Simulation summary

ωB97M-V//ωB97X-D3(BJ) predicts that the removal of one chlorine atom from an isolated AlH2Cl molecule to leave AlH2 (remark: not checked against measurements) has a D_0 of 5.21 eV. ωB97X-D3(BJ) predicts that gaseous AlMe2(OEt) (name: ethoxodimethylaluminium) has a Hirshfeld charge q(Al) of 0.61 e, a charge per CH3 ligand (Hirshfeld) of -0.18 e and a stockholder (Hirshfeld) charge on the EtO ligand of -0.25 e. transition-state theory on rev-vdW-DF2//r2SCAN+rVV10 predicts that tetrakis(tert-butoxo)hafnium adsorbed on a full inhibitor layer of acetylacetone (enol) (bound by Hacac + NH2* → C5H7O2* + NH3; 3.4 per nm²) on amorphous Si3N4 with 4.3 NH2 and 4.3 NH per nm² (1.16 nm² cell, gas at 10 Pa) (remark: not checked against measurements; crowded by its periodic images; one patch of a glass that a learned potential made; the slab has a lower form; with estimated vibrations) has a lg θ_eq for molecular adsorption at 250 °C, with no reactions considered of -9.3. PBEsol gives the band of the C-C stretch of CH bonded to two C and Ru (the 2nd highest in wavenumber of 4 such; one mode per cell) at the reacting site after the step aniline → NHPh* + H* (aniline dissociates at a bond to H) on bare Ru(0001) (1.0 nm² cell) (remark: such values missed their lab check in r2SCAN+rVV10; the product may have lower forms) a harmonic vibrational frequency of 1349 1/cm. r2SCAN ΔSCF on HSE06 geometries predicts that a Si atom (bonded to 4 O at 1.60 to 1.64 Å; 3.0 Å into the amorphous SiO2 from the Si0.5Ge0.5/SiO2 interface at the channel's upper face) in a stack of HfO2/SiO2 on Si0.5Ge0.5(001) pseudomorphically strained to Si (remark: atoms' shifts narrowly missed their lab check; one small model of the interface; the alloy is an ordered stand-in; the frozen core made Si's shifts 12% too large in test molecules; includes this model's interface dipole) has a Si 2p core-level shift with respect to the mean binding energy in the Si0.5Ge0.5 interior of 4.04 eV. vdW-DF2 predicts that NF3 on an initially clean (111) surface of CoSi2, topmost layers Si-Co-Si (coverage 0.91 per nm², reacted: split into N (on Co and Si) and 3 × F (on Si), 3 F-N bonds opened) (remark: not checked against measurements; other products may be lower) has a reactive adsorption energy relative to the gas-phase molecule (negative = exothermic) of -10.51 eV. r2SCAN gives amorphous indium gallium zinc oxide (In:Ga:Zn = 2:1:1 in atomic ratio) with interstitial fluorine (charge -1, as a fluoride ion, with F bonded to Ga at 2.03 Å, In at 2.31 Å, Zn at 2.32 Å) (remark: a learned potential made the glass) a harmonic wavenumber of the highest localised defect vibration (host immobilised) of 348 1/cm and an atoms-in-molecules (AIM) charge on that fluorine atom of -0.81 e. ωB97X-D3(BJ) gives gaseous Zr(OH)3 (name: trihydroxozirconium) a distance from the zirconium centre to a ligand oxygen atom of 1.936 Å and an oxygen–zirconium–oxygen angle of 120 degrees.